Calculated properties

Sc₂PdIn (P4/mmm, No. 123) by DFT (r2SCAN) → calculated density 6.39 g cm⁻³, energy above the lowest-energy combination of other phases 29 meV atom⁻¹, atomization energy per atom 4.36 eV/atom, DOS(EF) 0.60 per eV per atom